Computed values

[DFT-PBEsol] CMo₂Sn [P6̄m2] (remark: without LO-TO splitting): highest optical phonon frequency at Γ = 595 1/cm
[SevenNet-l3i5 (machine-learned potential)] Ge₂NiPtTi₂ [R3m] (remark: without LO-TO splitting): highest optical phonon frequency at Γ = 318 1/cm